DFT results

r²SCAN+rVV10 predicts that Ag2GaGeSe4 (I-4, No. 82) has a nearest-neighbour Ga–Se distance of 2.42 angstrom, a nearest-neighbour Ge–Se distance of 2.54 angstrom and a nearest-neighbour Ag–Se distance of 2.62 angstrom.